Computed values

Calculations on rock-salt YAs in Fm-3m with the RPA on a second structure type (on r2SCAN's orbitals) yield a relative energy of the zinc-blende form by the RPA of 586 meV per atom and an absolute RPA energy difference from the zinc-blende form of 586 meV per atom.
With the RPA on a second structure type (on r2SCAN's orbitals), we obtain for rocksalt yttrium monophosphide in Fm-3m a relative energy of the zinc-blende form by the RPA of 606 meV per atom and an absolute RPA energy difference from the zinc-blende form of 606 meV per atom.
Calculations on NaCl-type rubidium iodide with the RPA on a second structure type (on r2SCAN's orbitals) yield a relative energy of the zinc-blende form by the RPA of 153 meV per atom.
With the RPA on a second structure type (on r2SCAN's orbitals), we obtain for AuSb in Fm-3m a relative energy of the zinc-blende form by the RPA of 284 meV per atom and an absolute RPA energy difference from the zinc-blende form of 284 meV per atom.
Calculations on SrPo in Fm-3m with the RPA on a second structure type (on r2SCAN's orbitals) yield a relative energy of the zinc-blende form by the RPA of 356 meV per atom.
Calculations on LiI in Fm-3m with the RPA on a second structure type (on r2SCAN's orbitals) yield a relative energy of the zinc-blende form by the RPA of -12 meV per atom.